First-principles data

Task: estimate the DFT-LDA result for Au3Ca2Y (No. 65).
Answer: computed bandgap energy 0.00 eV

Task: estimate the HSE06 hybrid DFT result for Ba_Sr (14-fold site) in OSi10Sr10 (No. 12) (1/20 substitution).
Answer: substitution energy 0.74 eV

Task: estimate the DFT-LDA result for K3NbO2S2 (No. 42) (remark: doubtful: it includes the strain energy of another functional's geometry).
Answer: enthalpy of formation -1.90 eV per atom

Task: estimate the rVV10 result for Sb2OSSe (C2/m).
Answer: lowest Γ-point phonon frequency excluding acoustic modes (imaginary reported as negative) 31.29 cm-1

Task: estimate the HSE06 hybrid DFT result for the (10-11) surface of CuAl4 (R-3m) (12.1 Å film) (remark: doubtful: it includes the strain energy of another functional's geometry).
Answer: E_surf 1.00 J/m2

Task: estimate the vdW-DF3-opt2 result for a (11-20) film of Pd2PtTe6 (~10 Å slab cut parallel to the {10-10} planes of the hexagonal parent structure).
Answer: electronic density of states near the Fermi level (within about 0.2 eV) 0.376 states/eV per atom

Task: estimate the PBEsol+DMFT result for V_Sn[0] (2-fold site) in CaFeSn3 (No. 107) (calculated in a cell of 25 atoms).
Answer: largest screened d-shell local moment in the paramagnetic phase 2.004 Bohr magnetons and largest instantaneous d-shell moment m_inst 2.389 Bohr magnetons

Q: What does vdW-DF give for AlPtW6 (No. 200)?
A: The electronic density of states near the Fermi level (within about 0.4 eV) is 0.517 states/eV per atom.